compound; space group; case; functional; remark; result
Na2ZnGeO4; No. 7; neutral O self-interstitial (O_i), supercell size: 32 atoms; rMS-RPBEl; -; "theoretical widest gap near the Fermi level 2.733 eV; theoretical gap between filled and empty levels 2.733 eV"
YAgSn2Se4; P2/m; neutral Y vacancy, 32-atom cell; HSE06; -; "theoretical widest gap near the Fermi level 0.941 eV; theoretical gap between filled and empty levels 0.000 eV"
BaPt2Zn2; No. 139; K atom occupying a Ba lattice site (K_Ba), on 1 of 5 sublattice sites; r²SCAN; -; substitution energy 1.75 eV
SrZn11; No. 141; Ag atom occupying a Zn lattice site (Ag_Zn) (site 3 of 3), on 1 of 22 sublattice sites; LDA; -; density of states within about 0.4 eV of the Fermi level 0.206 states/eV per atom
(100) KGeNO surface; No. 29; thickness t = 14.4 Å; r²SCAN; -; ionization energy 4.96 eV
barium metatantalate; No. 12; W atom occupying a Ta lattice site (W_Ta), on 1 of 12 sublattice sites; rev-vdW-DF2; doubtful: it includes the strain energy of another functional's geometry; substitution energy 3.81 eV
(110) V2Pt3Zn surface; No. 123; thickness t = 5.8 Å; BEEF-vdW; -; density of states within about 0.2 eV of the Fermi level 0.904 states/eV per atom
MgLaPtGe2; No. 119; Co atom occupying a Pt lattice site (Co_Pt), on 1 of 5 sublattice sites; HSE06; -; density of states within about 0.4 eV of the Fermi level 0.234 states/eV per atom